Simulation summary

BeTiBO$_{4}$ (space group No. 62) / a search for other structures (r2SCAN, from learned potentials' guesses) / height above the crystal of the lowest other structure that a search finds -103 meV per atom